First-principles data

Compound	Symmetry	System	Theory	Remark	Result
titanium nitride	Fm-3m, no. 225	ordered alloy with S substituting for 1 of 8 N atoms, neutral Ti8N7S cell of symmetry Fm-3m	DFT-r2SCAN	good to about 1 Å³	misfit volume per S solute atom with respect to the pure host 11.6 Å³
reaction Ru(CH2CHCHCH2)(PhEt)* → Ru(CH2CHCHCH2)* + PhEt* on Ru(0001) precovered with 10.1 H per nm²	-	1.59 nm² cell, PhEt: ethylbenzene	RPBE//rev-vdW-DF2	an adsorbate's ring lies on the surface, and has nearly left its metal; the search may have missed a lower arrangement of the layer	ETS − EIS, with the adsorbed reactant as initial state 0.07 eV
transition state in the aqueous cleavage of the Ge-Si bond of GeH2(OH)-SiH3 (a cluster model of SiGe) by HF with H3O⁺	-	3 further explicit waters, etchant at 1 mol/L, its parts already together, direct path with no adduct; at this point: Ge-F forms, Ge-Si breaks and 3 H transfers	ωB97M-V/SMD//B3LYP-D4	-	bond order (Wiberg) of the Ge–Si linkage to the departing fragment 0.28; IAO partial charge of the central Ge 1.12 e; intrinsic atomic orbital (IAO) charge of the departing silicon -0.05 e; forming-bond Ge–F Wiberg index 0.51
the reaction C2H5* → C2H4* + H* on Al-terminated Al3Ta(110) precovered with 4.3 C2H5 per nm²	-	1.4 nm² cell	optB88-vdW//rev-vdW-DF2	the same calculation in rev-vdW-DF2 missed its lab check on clean surfaces' barriers	ETS − EIS, with the adsorbed reactant as initial state 1.20 eV; Ea,rev (from separately adsorbed products) 0.82 eV
C-doped GaAlAs2 (P-4m2, 1.4×10²¹ cm⁻³, 6.25% of As sites substituted)	-	ordered alloy, neutral dopants in a periodic supercell, undoped r2SCAN lattice parameters, without SOC	LAK on r²SCAN geometries	not checked against measurements	number of free holes per dopant atom 1
IGZO	P2/m, no. 10	F-W pair (F_i–W_In), cation-ordered model, 6-fold O-coordinated In site, mean neighbour distance 2.19 Å, spin moment 0 μB at charge +2 and 1 μB at charge +1, higher-energy local minimum at charge +1	DD-r²SCAN	such values missed their lab check	E(q = +2, Req of q = +1) − E(q = +2, Req of q = +2) 1.12 eV; Huang–Rhys factor in charge state +2, starting from the geometry of charge state +1 33; accepting-mode phonon energy ħΩ for charge state +2, along the +2/+1 configuration coordinate 30 meV; E(q = +1, Req of q = +2) − E(q = +1, Req of q = +1) 1.17 eV; Huang–Rhys factor in charge state +1, starting from the geometry of charge state +2 36; accepting-mode phonon energy ħΩ for charge state +1, along the +2/+1 configuration coordinate 28 meV
nickel disilicide	Fm-3m, no. 225	Sb-for-Ni substitution (SbNi)	RPBE on r²SCAN geometries	not checked against measurements	Sb impurity formation energy, referenced to bulk Sb and bulk Ni 5.07 eV
reaction Al(Me-amd)(CH3)2* → Al(Me-amd)(CH3)* + CH3* on Al-terminated NiAl(100)	-	Me-amd: N,N'-dimethylacetamidinate	harmonic transition-state theory on r²SCAN+rVV10//rev-vdW-DF2	the same calculation in rev-vdW-DF2 missed its lab check on barriers; close to its periodic image, so may depend on the cell's size	decadic logarithm of the forward rate coefficient in s⁻¹ at 200 °C 7.6; decadic logarithm of the forward rate coefficient in s⁻¹ at 300 °C 8.6; decadic logarithm of the forward rate coefficient in s⁻¹ at 400 °C 9.3; log10 of the reverse rate coefficient in s⁻¹ per surface site at 300 °C, for unit coverages of the reacting species 3.3; base-10 logarithm of the reactive sticking coefficient at 300 °C 0.0
Ga_Ti defect 2.2 Å below the Ti(0001) surface	-	-	rev-vdW-DF2	this method missed its lab check on pure metals; magnetic, but relaxed without spin	reaction energy of Ga-for-Ti substitution by GaH3 gas, with 3/2 H2(g) and solid Ti as by-products -2.48 eV; impurity segregation energy, E(this site) − E(same site type 4.5 Å deep) 0.24 eV
Hf(NEtMe)4 adsorbed on hydroxylated β-Ga2O3(010), with 5.8 terminal OH and 5.8 bridging OH per nm²	-	molecular adsorbate, areal density 0.49 nm⁻²	HSE06-D3//r²SCAN+rVV10	not checked against measurements; at best metastable, as a reacted form is lower in r2SCAN+rVV10	binding energy to the surface (negative if bound) -1.32 eV
indium phosphide	F-43m, no. 216	Be_In at the perfect screw dislocation, Burgers vector 1/2⟨110⟩, line along ⟨110⟩, core structure: glide set, reconstructed with a double period, one defect per 16.7 Å of line	DFT-r2SCAN	-	distance between Be and its closest neighboring atom at the core, charge +1 2.14 angstrom; Loewdin partial charge of the beryllium atom at the dislocation core, for overall defect charge +1 1.35 e; core-centre distance of the minimum-energy site, charge +1 1.8 angstrom; excess Voronoi volume of its most stable site in the clean dislocation core, for charge state +1 10.8 %
amorphous gallium-zinc oxide (1:1 Ga:Zn)	-	Ga atom (with a share of the trapped electrons; neighbours O at 1.86, 1.93 and 2.02 Å; nearest metal Zn at 2.50 Å; 3.48 Å from the defect) at interstitial H (charge -1; as a hydroxyl; nearest metals Zn at 2.4 Å, Zn at 2.4 Å, Zn at 2.6 Å, Zn at 2.7 Å and Zn at 3.2 Å)	DFT-r2SCAN	a learned potential made the glass; metals trap two of the electrons; includes a lasting rearrangement of the glass	Δns in the atomic sphere relative to the same atom without the defect 0.15
4H-silicon carbide	P63mc, no. 186	Si-P pair (SiC–PC), 4H polytype, charge +1, on the C site with 4 Si at 1.88 to 1.90 Å and the C site with 4 Si at 1.89 Å, atom: P with 4 Si at 2.13 to 2.15 Å, part of the defect	PBEsol ΔSCF on r²SCAN geometries	such values missed their lab check, which had only other elements	ΔEB(P 2p) relative to P_Si (q = +1) -2.88 eV
β-silicon nitride	-	Ir interstitial (Ir_i), charge +2, spin 1/2, about Ci symmetry, nucleus: Si with 4 N at 1.70 to 1.78 Å, 2.84 Å from the atom with the most spin, mean of 2 alike	r²SCAN on HSE06 geometries	-	site spin magnetisation (Voronoi-cell integration) 0.000 electrons
In-Ga-Zn oxide (amorphous, 5:1:6 metal atomic ratio)	-	In atom (bonded to 5 O; 3.72 Å from the defect) at an O vacancy holding one H (charge -1; as H on metal; the missing O was bonded to 2 In and 1 Ga; nearest metals Ga at 1.6 Å, In at 1.7 Å, In at 2.4 Å, Zn at 3.3 Å and Zn at 3.7 Å)	HSE06 on r²SCAN geometries	such values missed their lab check, which had only other elements; a learned potential made the glass; it may ionize in a larger cell; metals trap two of the electrons, and in HSE06 such forms are almost never as stable as charge +1; the sign means little, as η is near 1	C_Q(¹¹⁵In) 425 MHz
In-Ga-Zn oxide (amorphous, 4:1:1 metal atomic ratio)	-	H atom (of a hydroxyl; nearest O at 0.980 and 1.73 Å; its O has In at 2.11 Å (which has 6 O), In at 2.29 Å (6 O), In at 2.38 Å (6 O)) at interstitial H (charge +1; as a hydroxyl; nearest metals In at 2.4 Å, In at 2.6 Å, In at 2.7 Å, Ga at 2.8 Å and Ga at 2.8 Å)	DFT-r2SCAN	such values missed their lab check, which had only other elements; a learned potential made the glass; includes a lasting rearrangement of the glass	quadrupolar coupling C_Q(²H) 0.242 MHz; η (EFG) 0.08
amorphous In-Ga-Zn oxide (In:Ga:Zn = 1:4:1)	-	O atom (of a hydroxyl; neighbours Ga at 1.90 Å (which has 4 O), Ga at 2.05 Å (5 O); H at 0.984 Å; 0.98 Å from the defect) at interstitial H (charge +1; as a hydroxyl; nearest metals Ga at 2.4 Å, Ga at 2.4 Å, Ga at 2.8 Å, Zn at 3.0 Å and Ga at 3.1 Å)	DFT-r2SCAN	not checked against measurements; a learned potential made the glass; without the cell's charged background, about 0.2 eV higher per unit of positive charge; with the core hole its sign may differ	O 1s binding energy shift in the initial-state approximation, relative to the O mean in the pristine film 1.21 eV; initial-state oxygen 1s core-electron binding energy minus that of the same atom without the defect 1.51 eV
S diffusion into the Al/Co-terminated CoAl(110) surface	-	1.5 S atoms/nm² coverage, out of the favoured surface site into the favoured site 2.15 to 4.3 Å below the surface	RPBE + harmonic transition-state theory on rescaled rev-vdW-DF2 geometries and vibrations	not checked against measurements; the saddle leads to a state with a displaced host atom	log₁₀[k(200 °C)/s⁻¹] -68.7; log₁₀[k(300 °C)/s⁻¹] -54.6; log₁₀[k(400 °C)/s⁻¹] -44.7
bare (110)-oriented tantalum surface	-	ordered monolayer of the phosphonic acid C4H11O3P (R-PO(OH)2 → RPO3* + H2, R = butyl), packing density 3.72 molecules/nm², 2 per supercell	rev-vdW-DF2	this kind of calculation missed its lab check; such changes were mostly too negative	work function shift relative to the uncoated surface -2.65 eV
ALD surface step NH3* + Cl* → NH2* + HCl* on Rh(211) with 5.6 nm⁻² of preadsorbed Cl	-	1.07 nm² of surface per periodic cell	RPBE//rev-vdW-DF2	the layer rearranges into a higher form than its reference, and a lower one may exist; the clean surface's value is doubtful	difference in gas-referenced transition-state energy between the covered and clean surfaces (covered − clean) 0.72 eV
reaction H2* → 2 H* on Al-terminated θ-CuAl2(001) precovered with 4.8 N(CH3)2 per nm²	-	1.46 nm² of surface per periodic cell	rev-vdW-DF2	not checked against measurements; the surface itself rearranges; the search may have missed a lower arrangement of the layer	ΔE_rxn (species adsorbed separately) 0.02 eV
h-boron nitride	P63/mmc, no. 194	C-C pair (CN–CB), at the measured lattice, charge +1, spin 1/2, about C2v symmetry, nucleus: B with 3 N at 1.43 to 1.48 Å, 3.78 Å from the atom with the most spin, mean of 2 alike	DFT-HSE06	in a test radical the isotropic part was over 25% off the all-electron value	boron-11 hyperfine tensor eigenvalue closest to zero -2.54 MHz; principal ¹¹B hyperfine coupling constant with the second-largest absolute value -3.93 MHz; ¹¹B principal hyperfine component Azz (largest in magnitude) -4.89 MHz; core spin-polarisation contribution to the ¹¹B Fermi contact term 0.66 MHz
cleavage of the Si-N bond in Si(NH2)2(OH)-NHSiH3 (a Si3N4 model cluster) by aqueous F⁻	-	associative path, 1 extra explicit water, 1 M etchant	PBE0-D3(BJ)/SMD//B3LYP-D4	this method missed its lab check; with so few waters the separated reactants lie too high, so the etchant seems too reactive	Gibbs free energy of association of the separated reactants into the reactant complex at 25 °C -5.6 kJ/mol; Gibbs free energy of the first transition state (Si-F bond formation) relative to the separated reactants at 25 °C 31.7 kJ/mol; free-energy difference at 25 °C (first intermediate, an adduct, minus separated reactants) 11.0 kJ/mol; ΔG(separated reactants → TS2) at 25 °C (H transfer) 43.4 kJ/mol; ΔG of the second intermediate vs. separated reactants (adduct, 25 °C) 47.3 kJ/mol; G(product complex) − G(separated reactants) at 25 °C -9.6 kJ/mol
one adsorbed C atom on an Pd(100) substrate	-	-	DFT-PBEsol	the same calculation in r2SCAN+rVV10 missed its lab check on barriers; the saddle lies beneath the surface	adatom migration barrier for hopping in the most favourable direction 1.250 eV